Calculated properties

With PBE, we obtain for CoMn5Sb9 (P4/n, #85) a net magnetization of 1.0 μB/atom.
Calculations on CoCu (P-6m2, #187) with r2SCAN yield a net magnetization of 0.9 μB/atom.
With optB88-vdW, we obtain for AgCrSeTe (R3m, #160) (biaxial ε_∥ = +1.5%, (0001) plane) a net magnetization of 0.7 μB/atom.
Calculations on Cl3CsCu (P63/mmc, #194) with HSEsol yield a net magnetization of 0.2 μB/atom.